Computed values

Within DFT-r2SCAN, As at the Ga position in D019 GaFe3 [#194] (on 1 of 6 sublattice sites) is found to have a lattice constant a of 5.175 Å, a lattice constant c of 4.229 Å, a mean distance from the doped site to its 12 nearest neighbours of 2.615 Å and a change in volume per atom of 0.568 %.
Within PBEsol+DMFT, tetragonal IrCr(101) [#123] (film thickness 4.3 Å) is found to have a largest lasting moment of a d shell in the paramagnet of 0.467 μB, a largest instantaneous moment of a d shell of 2.172 μB and a mass enhancement of the quasiparticles of 1.361.
The (001) surface of BaPdZn2 [Cmcm] (15.1 Å film) was studied in DFT-HSE06, where its calculated band gap equals 0.00 eV.
A neutral N vacancy (next to 4 Al) in GaAl3N2As2 [Pm] (32-atom cell) was studied in DFT-PBEsol, where its density of states within about 0.4 eV of the Fermi level equals 0.120 states/eV per atom.
Bi at the Cu position in orthorhombic Cu2CaO3 [#59] (on 1 of 16 sublattice sites) was studied in DFT-r2SCAN (remark: doubtful), where its substitution energy equals 0.49 eV.
Within PET-OMat-S (machine-learned potential), monoclinic SnIn2CdAs3P [#8] is found to have a bulk modulus of 50 GPa.
As at the P position (site 4 of 7) in rhombohedral Al6BP7 [#160] (on 1 of 21 sublattice sites) was studied in SevenNet-0+D3(BJ) (machine-learned potential), where its substitution energy equals 0.44 eV.
An atomically thin sheet of trigonal AlPSiS [#156] (2-layer slab) was studied in HLE16 (remark: doubtful), where its electron affinity equals 5.96 eV.
Within DSH, cubic RhAsS [#198] is found to have an onset of strong absorption (10 per μm) of 2.278 eV, a reflectance at 589 nm of 45.57 %, a refractive index at 589 nm of 5.153, an extinction coefficient at 589 nm of 0.073, a refractive index at 193 nm of 1.624 and an extinction coefficient at 193 nm of 2.689.
A (10-10) thin film of Al3CuNi2Y3 (around 12 Å in thickness, indices relative to the ordered structure's axes, outermost Y exchanged for Sc) was studied in HSE12, where its density of states within about 0.2 eV of the Fermi level equals 0.570 states/eV per atom.
In experiments on undoped ZnCu2GeS4 (stannite, I-42m), the band gap is 2.25 eV (300 K, direct). Within r²SCAN+rVV10, Cr at the Cu position in stannite ZnCu2GeS4 [#121] (on 1 of 10 sublattice sites) is found to have a calculated widest gap near the Fermi level of 0.225 eV and a calculated gap between filled and empty levels of 0.222 eV.
hexagonal Rh3Ru4 [#176] was studied in DFT-HSE06, where its density of states within about 0.4 eV of the Fermi level equals 0.796 states/eV per atom.